r2SCAN gives BaGe2F6 (C2/c, no. 15) a magnitude of the Ge quadrupole coupling constant of 91.0 MHz and a highest nuclear quadrupole resonance frequency of germanium of 15.1 MHz. r2SCAN predicts that Sr2Pd3Ga2 (C2/m) has a magnitude of the Ga quadrupole coupling constant of 25.7 MHz and a highest nuclear quadrupole resonance frequency of gallium of 12.9 MHz. r2SCAN gives LaPdZn2In (Imm2) a magnitude of the Pd quadrupole coupling constant of 97.1 MHz, a highest nuclear quadrupole resonance frequency of palladium of 28.9 MHz, an electric field gradient (EFG) Vzz at indium nuclei of -9.06 ×10²¹ V/m², a (Vxx − Vyy)/Vzz at the In site of 0.16, a magnitude of the In quadrupole coupling constant of 169 MHz and a highest nuclear quadrupole resonance frequency of indium of 28.1 MHz. r2SCAN predicts that Sn2Zr4CN (P-3m1, no. 164) has a magnitude of the N quadrupole coupling constant of 0.069 MHz and a highest nuclear quadrupole resonance frequency of nitrogen of 0.052 MHz. r2SCAN predicts that sodium copper scandium selenide (NaCuSc2Se4) (Cmcm, no. 63) has a magnitude of the Cu quadrupole coupling constant of 14.6 MHz, a highest nuclear quadrupole resonance frequency of copper of 7.77 MHz, an electric field gradient (EFG) Vzz at scandium nuclei of 0.59 ×10²¹ V/m², a (Vxx − Vyy)/Vzz at the Sc site of 0.72, a magnitude of the Sc quadrupole coupling constant of 3.14 MHz and a highest nuclear quadrupole resonance frequency of scandium of 0.637 MHz. r2SCAN predicts that intermetallic LaMgAg2Au4 (R-3m, no. 166) has a magnitude of the Mg quadrupole coupling constant of 0.893 MHz, a highest nuclear quadrupole resonance frequency of magnesium of 0.268 MHz, an electric field gradient (EFG) Vzz at silver nuclei of 5.50 ×10²¹ V/m² and a (Vxx − Vyy)/Vzz at the Ag site of 0.00. r2SCAN gives scandium zinc sulfide (Sc2ZnS) (Cmcm, no. 63) a magnitude of the S quadrupole coupling constant of 4.15 MHz and a highest nuclear quadrupole resonance frequency of sulfur of 2.13 MHz. r2SCAN+rVV10 gives PdC10N2H10Cl2 (P-1, no. 2) a magnitude of the Cl quadrupole coupling constant of 36.3 MHz and a highest nuclear quadrupole resonance frequency of chlorine of 18.2 MHz. r2SCAN predicts that calcium manganese aluminum silicide (Ca3MnAl3Si2) (P-62m, no. 189) has a magnitude of the Mn quadrupole coupling constant of 26.7 MHz, a highest nuclear quadrupole resonance frequency of manganese of 8.01 MHz, an electric field gradient (EFG) Vzz at aluminum nuclei of -1.90 ×10²¹ V/m², a (Vxx − Vyy)/Vzz at the Al site of 0.43, a magnitude of the Al quadrupole coupling constant of 6.72 MHz and a highest nuclear quadrupole resonance frequency of aluminum of 1.95 MHz. r2SCAN gives lanthanum rhodium bismuth antimonide (La2Rh4BiSb3) (P-4m2, no. 115) a magnitude of the Bi quadrupole coupling constant of 401 MHz and a highest nuclear quadrupole resonance frequency of bismuth of 66.9 MHz. r2SCAN gives ordered Ba0.5Sr0.5RuO4 (R-3, no. 148) a magnitude of the Sr quadrupole coupling constant of 2.18 MHz, a highest nuclear quadrupole resonance frequency of strontium of 0.364 MHz, an electric field gradient (EFG) Vzz at ruthenium nuclei of 1.55 ×10²¹ V/m², a (Vxx − Vyy)/Vzz at the Ru site of 0.00, a magnitude of the Ru quadrupole coupling constant of 17.3 MHz and a highest nuclear quadrupole resonance frequency of ruthenium of 5.18 MHz. r2SCAN gives zirconium manganese nickel phosphide (Zr4MnNiP2) (Pm, no. 6) a magnitude of the Ni quadrupole coupling constant of 8.60 MHz and a highest nuclear quadrupole resonance frequency of nickel of 4.46 MHz. r2SCAN predicts that Ti3Mo3Sb2 (R32) has a magnitude of the Mo quadrupole coupling constant of 2.51 MHz, a highest nuclear quadrupole resonance frequency of molybdenum of 0.735 MHz, an electric field gradient (EFG) Vzz at antimony nuclei of 1.45 ×10²¹ V/m², a (Vxx − Vyy)/Vzz at the Sb site of 0.00, a magnitude of the Sb quadrupole coupling constant of 19.0 MHz and a highest nuclear quadrupole resonance frequency of antimony of 5.71 MHz. r2SCAN+rVV10 gives yttrium scandium zirconium antimonide (Y2ScZrSb4) (P2/m, no. 10) a magnitude of the Zr quadrupole coupling constant of 5.13 MHz and a highest nuclear quadrupole resonance frequency of zirconium of 1.52 MHz. r2SCAN+rVV10 predicts that C16H12ClNO3 (P-1) has a magnitude of the Cl quadrupole coupling constant of 68.0 MHz and a highest nuclear quadrupole resonance frequency of chlorine of 34.2 MHz. r2SCAN predicts that intermetallic Ti6CoNi (I4/mmm, no. 139) has a magnitude of the Ni quadrupole coupling constant of 1.76 MHz and a highest nuclear quadrupole resonance frequency of nickel of 0.881 MHz.